Computed values

Crystal  Symmetry  System  Method  Remark  Result
LaIrAl₃  I4mm  193Ir Mössbauer effect  r2SCAN  -  QS(Ir) -0.12 mm/s; EFG tensor eigenvalue Vzz for Ir -0.78 ×10²¹ V/m²; asymmetry parameter of the electric field gradient at Ir 0.00
Li₆AgU₂N₆  P3̄1c  -  r2SCAN  -  theoretical VBM–CBM gap 0.52 eV
Fe₂IrPt  P4/mmm  193Ir Mössbauer effect  r2SCAN  -  QS(Ir) 0.91 mm/s; EFG tensor eigenvalue Vzz for Ir 5.88 ×10²¹ V/m²; asymmetry parameter of the electric field gradient at Ir 0.00
BaAuSe₃  P2₁/m  -  r2SCAN+rVV10  -  EFG tensor eigenvalue Vzz for Au -28.1 ×10²¹ V/m²; asymmetry parameter of the electric field gradient at Au 0.81
Sn₂O(SO₄)  P4̄2₁c  v_O, site 8e at 0.16 0.72 0.01  r2SCAN with HSE06 band edges  further charges may be stable  transition level (2+/0) above Ev 1.01 eV
Cs2NbAt2Br4  I4/mmm  -  r2SCAN+rVV10  -  volumetric mass density 5.30 g/cm³; SOC-corrected formation energy -1.322 eV/atom
ZnAl2Se4  I-4  interstitial Al, in the growth that favours it most  r2SCAN with HSE06 band edges  -  midgap formation energy 0.88 eV
Tl2Fe2Cl7  Cm  -  r2SCAN+U+rVV10  -  total magnetic moment per atom 0.00 μB/atom
cubic CdTe(100) on tetragonal ZnSnSb₂(100), fit 3  -  -  r2SCAN+rVV10  -  interfacial separation energy per unit area 1.03 J m⁻²; interface dipole 0.01 eV
Ni₃RhCu₂  C2/c  -  r2SCAN with spin–orbit coupling  -  mL(Rh) with the spin axis along [0.14 0 1] 0.031 μ_B; mL(Rh) with the spin axis along [−0.92 0 1] 0.021 μ_B
CrSnO₄  C2/m  -  r2SCAN with spin–orbit coupling  -  magnetic anisotropy constant K 0.043 MJ/m³; magnetic anisotropy ΔE 0.018 meV per magnetic atom
NaV4O10  P-1  -  r2SCAN+U shifted to the HSE06 gap  -  refractive index nb at 589 nm 0.83; refractive index at 589 nm approximately along c* 2.20; refractive index at 589 nm in a direction 18° from the a axis 2.50
Sr4ZnAl  P4/mmm  -  r2SCAN  -  Sr 4d partial density of states at the Fermi level per eV per Sr atom 0.51; Zn 3d partial density of states at the Fermi level per eV per Zn atom 0.005; Al 3p partial density of states at the Fermi level per eV per Al atom 0.48
Ca2Al2Hf2O9  Pbcn  Hf on Ca's site, in the growth that favours it most  r2SCAN with HSE06 band edges  -  midgap formation energy -0.82 eV
PdPt4Cu  P4/mmm  -  r2SCAN with spin–orbit coupling  -  palladium orbital moment m_orb for S ∥ c 0.009 μ_B; mL(Pd) with spins along the a direction -0.015 μ_B
Fm-3m SrO(100) on P63mc AlN(11-20)  -  -  r2SCAN+rVV10  -  work of separation (WoS) 2.34 J m⁻²; shortest film–substrate distance 1.99 Å; interface dipole -4.33 eV
NbFe₀.₂₅Rh₀.₇₅P  Pnma  configurationally random alloy  r2SCAN  -  heat of formation -0.92 eV/atom
KNaFeO₃  C2/c  -  r2SCAN with spin–orbit coupling  -  mL(Fe) with the spin axis along [1 0 0.96] 0.001 μ_B; m_orb(Fe) for M ∥ b 0.008 μ_B
BaZnP₂O₇  P1̄  Baᵢ, in the growth that favours it most  r2SCAN with HSE06 band edges  further charges may be stable  ΔEf(q = +2) with the Fermi energy at the VBM -1.22 eV; ΔEf(q = +1) with the Fermi energy at the VBM 2.15 eV; ΔEf(q = 0) with the Fermi energy at the VBM 6.61 eV
Ca₅AuIn₄  P4/mmm  -  r2SCAN  -  EFG tensor eigenvalue Vzz for Au -3.71 ×10²¹ V/m²; asymmetry parameter of the electric field gradient at Au 0.00; absolute value of eQV_zz/h at the gold nucleus 49.1 MHz; maximum gold nuclear quadrupole resonance (NQR) frequency 24.5 MHz
Rb₃U₂S₇  C2/m  -  r2SCAN+rVV10  -  total magnetic moment per atom 0.08 μB/atom
GaAlP₂  P4̄m2  -  r2SCAN  -  square root of the per-axis mean-square displacement (MSD) of Ga at 0 K 0.042 Å; square root of the per-axis mean-square displacement (MSD) of Al at 0 K 0.051 Å; square root of the per-axis mean-square displacement (MSD) of P at 0 K 0.047 Å
Mn3Pt12Al  P4/mmm  -  r2SCAN with spin–orbit coupling  -  magnetic anisotropy constant K 0.078 MJ/m³; magnetic anisotropy ΔE 0.039 meV per magnetic atom
In₂MoO₆  P4₂/mnm  vanadium at the In position  DD-RSH-CAM  further charges may be stable  double donor level (2+/+) below Ec 0.42 eV